DFT results

| Compound | System | Theory | Remark | Result |
|---|---|---|---|---|
| wurtzite AlN containing 41.7 at.% gadolinium relative to total cations | fully relaxed, single Al28Gd20N48 SQS, single domain | DFT-PBEsol | the same calculation in r2SCAN+rVV10 missed its lab check | d33 piezoelectric coefficient 22.1 pm/V; d31 piezoelectric coefficient -10.1 pm/V; d15 piezoelectric coefficient -7.6 pm/V; effective thin-film piezoelectric constant d33,f, clamped in plane, along c 10.15 pm/V |
| B-doped wurtzite AlN with B on 8.33% of cation sites, filling adjacent (0001) planes one after another | variable-cell relaxation to zero stress, Al44B4N48 supercell, single-domain state | DFT (LDA) | the same calculation in r2SCAN+rVV10 missed its lab check | d33 piezoelectric coefficient 5.8 pm/V; d31 piezoelectric coefficient -2.4 pm/V; d15 piezoelectric coefficient -2.7 pm/V; effective thin-film piezoelectric constant d33,f, clamped in plane, along c 4.31 pm/V |
| Hf0.5Zr0.5O2 (polar orthorhombic, No. 29) doped with Al and W on 12.5% and 6.25% of the cation sites respectively | zero stress, single Hf13Zr13Al4W2O64 SQS, single domain, axis 1 ∥ long axis, axis 3 ∥ P (fluorite reference) | r2SCAN+rVV10 | not checked against measurements; uncertain, as one strain is very soft | d33 piezoelectric coefficient -4.3 pm/V; d31 piezoelectric coefficient -16.7 pm/V; d32 piezoelectric coefficient -2.9 pm/V; d15 piezoelectric coefficient -16.9 pm/V; d24 piezoelectric coefficient 6.8 pm/V |
| Al-doped, O-deficient Pca2_1 HfO2 with Al on 6.25% of cation sites and O vacancies on 1.56% (charge-compensating) plus 3.12% (uncompensated) of the O sites | zero stress, single Hf30Al2O61 SQS, single domain, axis 1 ∥ long axis, axis 3 ∥ P (fluorite reference) | DFT-r2SCAN | not checked against measurements | d33 piezoelectric coefficient -1.5 pm/V; d31 piezoelectric coefficient -2.6 pm/V; d32 piezoelectric coefficient -1.2 pm/V; d15 piezoelectric coefficient -2.8 pm/V; d24 piezoelectric coefficient 10.3 pm/V; effective thin-film piezoelectric constant d33,f, clamped in plane, along c -2.68 pm/V |